- Sr2MgZn4Sn3 (P-4m2): r2SCAN real part of the dielectric constant at a wavelength of 633 nm 6.9, ε″(633 nm) 26
- Ca3Pd4P4 (Immm): r2SCAN real part of the dielectric constant at a wavelength of 633 nm 0.09, ε″(633 nm) 9.9
- Sr2Cu3Ga2 (C2/m): r2SCAN real part of the dielectric constant at a wavelength of 633 nm -4.3, ε″(633 nm) 13
- Cs3Pb4F12 (Im-3m): r2SCAN real part of the dielectric constant at a wavelength of 633 nm 1.8, ε″(633 nm) 0.06
- Zr5C4O (Immm): r2SCAN real part of the dielectric constant at a wavelength of 633 nm 2.5, ε″(633 nm) 5.7
- Sr2Pt4Al3Ge (P-4m2): r2SCAN real part of the dielectric constant at a wavelength of 633 nm -9.6, ε″(633 nm) 18
- Mg4Ag3Bi (R-3m): r2SCAN real part of the dielectric constant at a wavelength of 633 nm -12, ε″(633 nm) 23
- TlTi5Se8 (C2/m): r2SCAN real part of the dielectric constant at a wavelength of 633 nm 8.4, ε″(633 nm) 7.3
- CaPtGaAl2 (I4mm): r2SCAN real part of the dielectric constant at a wavelength of 633 nm -10, ε″(633 nm) 22
- BaMg11Pd (C2/m): r2SCAN real part of the dielectric constant at a wavelength of 633 nm -19, ε″(633 nm) 15
- Sc3Rh2In3 (P-62m): r2SCAN real part of the dielectric constant at a wavelength of 633 nm -4.0, ε″(633 nm) 14
- CoPt5Cu4 (P4/mmm): r2SCAN real part of the dielectric constant at a wavelength of 633 nm -13, ε″(633 nm) 18
- C14 HfAl2 (P63/mmc): r2SCAN real part of the dielectric constant at a wavelength of 633 nm 5.1, ε″(633 nm) 26
- Y2RhIr3Si4 (P-4m2): r2SCAN real part of the dielectric constant at a wavelength of 633 nm -2.6, ε″(633 nm) 16
- Ba3AuBi3 (Imm2): r2SCAN+rVV10 real part of the dielectric constant at a wavelength of 633 nm 5.4, ε″(633 nm) 16
- W4Mo3Cr (P4/mmm): r2SCAN real part of the dielectric constant at a wavelength of 633 nm 3.2, ε″(633 nm) 23